First-principles data

When an isolated Ta solute atom in AgTi<sub>2</sub> [I4/mmm, No. 139] is calculated with r2SCAN meta-GGA (remark: it replaces Ti; with a chemical potential of -0.03 eV for the replaced atom), the heat of solution from its element is 0.52 eV.
We ran r2SCAN meta-GGA on an isolated Co solute atom in Ir<sub>3</sub>Si [I4/mcm, No. 140] (remark: it replaces Ir; with a chemical potential of 0.0 eV for the replaced atom) and found that its heat of solution from its element is 0.26 eV.
When an isolated Sn solute atom in Ru<sub>2</sub>LaAs<sub>2</sub> [I4/mmm, No. 139] is calculated with r2SCAN meta-GGA (remark: it replaces As; with a chemical potential of -0.68 eV for the replaced atom), the heat of solution from its element is 0.41 eV.
We ran r2SCAN meta-GGA on an isolated Ga solute atom in ZrSi2-type HfGe<sub>2</sub> (remark: it replaces Ge; with a chemical potential of -0.06 eV for the replaced atom) and found that its heat of solution from its element is -0.42 eV.
We ran r2SCAN meta-GGA on an isolated Mn solute atom in Cu<sub>3</sub>RhCa<sub>2</sub> [R-3m, No. 166] (remark: it replaces Cu; with a chemical potential of -0.16 eV for the replaced atom) and found that its heat of solution from its element is 0.18 eV.
When a dilute Pd solute in β-Sn [I41/amd] is calculated with r2SCAN meta-GGA (remark: it replaces Sn), the heat of solution from its element is -0.46 eV, the change of volume is -14.9 Å³ per solute atom and the strongest binding with a neighbouring vacancy is -0.17 eV.
When an isolated Pt solute atom in NiSi<sub>2</sub> [Fm-3m, No. 225] is calculated with r2SCAN meta-GGA (remark: it replaces Si; with a chemical potential of -0.1 eV for the replaced atom), the heat of solution from its element is -1.40 eV.
We ran r2SCAN meta-GGA on a dilute Al solute in Ta2Ni21B6 [Fm-3m] (remark: it replaces Ta; with a chemical potential of -1.81 eV for the replaced atom) and found that its heat of solution from its element is -1.95 eV.
When an isolated Ge solute atom in Ta<sub>4</sub>N<sub>5</sub> [I4/m, No. 87] is calculated with r2SCAN meta-GGA (remark: it replaces Ta; with a chemical potential of -1.7 eV for the replaced atom), the heat of solution from its element is 3.10 eV.
We ran r2SCAN meta-GGA on an isolated Si solute atom in WTi [Fd-3m, No. 227] (remark: it replaces W; with a chemical potential of -0.11 eV for the replaced atom) and found that its heat of solution from its element is -0.95 eV.
When dilute Ca<sub>Zr</sub> in Zr<sub>4</sub>BN<sub>3</sub> [Pm-3m, No. 221] is calculated with r2SCAN meta-GGA (remark: with a chemical potential of -0.35 eV for the replaced atom), the heat of solution from its element is 0.30 eV.
When an isolated Si solute atom in Rh<sub>3</sub>Y<sub>7</sub> [P6<sub>3</sub>mc, No. 186] is calculated with r2SCAN meta-GGA (remark: it replaces Rh; with a chemical potential of -1.79 eV for the replaced atom), the heat of solution from its element is -1.49 eV.
We ran r2SCAN meta-GGA on an isolated Mn solute atom in Pt<sub>3</sub>Co [Pm-3m, No. 221] (remark: it replaces Co; with a chemical potential of -0.44 eV for the replaced atom) and found that its heat of solution from its element is -1.87 eV.
We ran r2SCAN meta-GGA on an isolated Ir solute atom in Rh<sub>3</sub>ScSi<sub>7</sub> [R-3c, No. 167] (remark: it replaces Rh; with a chemical potential of -1.72 eV for the replaced atom) and found that its heat of solution from its element is -1.92 eV.
We ran r2SCAN meta-GGA on an isolated Mg solute atom in Zn<sub>3</sub>IrCa [P4/nmm, No. 129] (remark: it replaces Zn; with a chemical potential of -0.19 eV for the replaced atom) and found that its heat of solution from its element is -0.03 eV.
When an isolated Si solute atom in triclinic Al<sub>11</sub>Mn<sub>4</sub> is calculated with r2SCAN meta-GGA (remark: it replaces Al; with a chemical potential of -0.1 eV for the replaced atom), the heat of solution from its element is 0.02 eV.
When an isolated Sb solute atom in tetragonal Ta<sub>5</sub>Si<sub>3</sub> is calculated with r2SCAN meta-GGA (remark: it replaces Si; with a chemical potential of -1.54 eV for the replaced atom), the heat of solution from its element is 0.26 eV.
We ran r2SCAN meta-GGA on an isolated Ag solute atom in SnCu<sub>3</sub> [P6<sub>3</sub>/mmc, No. 194] (remark: it replaces Sn; with a chemical potential of 0.0 eV for the replaced atom) and found that its heat of solution from its element is 0.24 eV.
We ran r2SCAN meta-GGA on an isolated Pt solute atom in InPd [Pm-3m, No. 221] (remark: it replaces Pd; with a chemical potential of -0.66 eV for the replaced atom) and found that its heat of solution from its element is -0.54 eV.
When an isolated Zn solute atom in hexagonal WN [P-6m2, No. 187] is calculated with r2SCAN meta-GGA (remark: it replaces W; with a chemical potential of 0.0 eV for the replaced atom), the heat of solution from its element is -0.91 eV.
When an isolated Fe solute atom in D88 V<sub>5</sub>Si<sub>3</sub> is calculated with r2SCAN meta-GGA (remark: it replaces V; with a chemical potential of -0.6 eV for the replaced atom), the heat of solution from its element is 0.23 eV.
We ran r2SCAN meta-GGA on an isolated Mo solute atom in famatinite-type Cu<sub>3</sub>AsSe<sub>4</sub> (remark: it replaces As; with a chemical potential of -0.28 eV for the replaced atom) and found that its heat of solution from its element is -0.84 eV.
When dilute O<sub>S</sub> in Ta<sub>9</sub>Ni<sub>2</sub>S<sub>6</sub> [P-62m, No. 189] is calculated with r2SCAN meta-GGA (remark: with a chemical potential of -2.06 eV for the replaced atom), the heat of solution from its element is -3.53 eV.
We ran r2SCAN meta-GGA on dilute O<sub>N</sub> in rock-salt TiN [Fm-3m, No. 225] (remark: with a chemical potential of -2.92 eV for the replaced atom) and found that its heat of solution from its element is -4.61 eV.
We ran r2SCAN meta-GGA on an isolated Pt solute atom in face-centered cubic Ir (remark: it replaces Ir) and found that its heat of solution from its element is 0.26 eV, its heat of solution at saturation is 0.26 eV, its change of volume is 1.0 Å³ per solute atom and its strongest binding with a neighbouring vacancy is 0.14 eV.
When a dilute O solute on N's site in TiNbN2 [P4/mmm] is calculated with r2SCAN meta-GGA (remark: with a chemical potential of -2.2 eV for the replaced atom), the heat of solution from its element is -3.82 eV.
We ran r2SCAN meta-GGA on an isolated Mn solute atom in rock-salt ErP (remark: it replaces Er; with a chemical potential of -3.72 eV for the replaced atom) and found that its heat of solution from its element is 0.38 eV.
When an isolated Se solute atom in delta-SnAu is calculated with r2SCAN meta-GGA (remark: it replaces Sn; with a chemical potential of -0.26 eV for the replaced atom), the heat of solution from its element is 0.21 eV.
When a dilute Mn solute in hexagonal Sb2Te [P-3m1] is calculated with r²SCAN+rVV10 (remark: it replaces Sb; with a chemical potential of 0.0 eV for the replaced atom), the heat of solution from its element is -1.04 eV.
When an isolated Mn solute atom in Ti<sub>3</sub>Te<sub>4</sub> [C2/m, No. 12] is calculated with r²SCAN+rVV10 (remark: it replaces Ti; with a chemical potential of -0.99 eV for the replaced atom), the heat of solution from its element is -0.44 eV.
We ran r2SCAN meta-GGA on a dilute Au solute in Hf [P6/mmm] (remark: it replaces Hf) and found that its heat of solution from its element is -0.58 eV and its change of volume is -3.5 Å³ per solute atom.
We ran r2SCAN meta-GGA on a dilute Cu solute in FePd2Se2 [Ibam] (remark: it replaces Fe; with a chemical potential of -0.19 eV for the replaced atom) and found that its heat of solution from its element is 0.22 eV.